Calculated properties

compound; symmetry; method; result
PdYZn4; F-43m; r2SCAN; "avg. Bader charge (Y) 1.64 e; avg. Bader charge (Pd) -0.71 e; avg. Bader charge (Zn) -0.23 e"
Ba2AgSi; Amm2; r2SCAN; "avg. Bader charge (Ba) 1.10 e; avg. Bader charge (Ag) -0.98 e; avg. Bader charge (Si) -1.22 e"
C16H16BeN2O3; P-1; r2SCAN+rVV10; "avg. Bader charge (N) -1.43 e; avg. Bader charge (H) 0.13 e; avg. Bader charge (Be) 1.74 e; avg. Bader charge (C) 0.19 e; avg. Bader charge (O) -1.33 e"
BBa2BrN2; R-3m; r2SCAN+rVV10; "avg. Bader charge (Ba) 1.52 e; avg. Bader charge (B) 2.09 e; avg. Bader charge (N) -2.16 e; avg. Bader charge (Br) -0.81 e"
Cr2Na3NpSe6; C2/m; r2SCAN; "avg. Bader charge (Na) 0.85 e; avg. Bader charge (Cr) 1.27 e; avg. Bader charge (Np) 1.80 e; avg. Bader charge (Se) -1.15 e"
Fe2La5; C2/c; r2SCAN; "avg. Bader charge (La) 0.63 e; avg. Bader charge (Fe) -1.59 e"
LaAuAsF; P4/nmm; r2SCAN; "avg. Bader charge (La) 1.91 e; avg. Bader charge (Au) -0.30 e; avg. Bader charge (As) -0.76 e; avg. Bader charge (F) -0.85 e"
MgPt2Zr2; P4/mbm; r2SCAN; "avg. Bader charge (Mg) 1.36 e; avg. Bader charge (Zr) 1.65 e; avg. Bader charge (Pt) -2.33 e"
MnSe3U; Cmcm; r2SCAN; "avg. Bader charge (Mn) 1.18 e; avg. Bader charge (U) 1.97 e; avg. Bader charge (Se) -1.05 e"
BaCu2Pt; R3m; r2SCAN; "avg. Bader charge (Ba) 1.26 e; avg. Bader charge (Pt) -1.11 e; avg. Bader charge (Cu) -0.08 e"
Ir5LaSi2; Immm; r2SCAN; "avg. Bader charge (La) 1.66 e; avg. Bader charge (Ir) -0.93 e; avg. Bader charge (Si) 1.50 e"
Ac2P3N7; C2/c; r2SCAN; "avg. Bader charge (Ac) 2.21 e; avg. Bader charge (P) 3.54 e; avg. Bader charge (N) -2.15 e"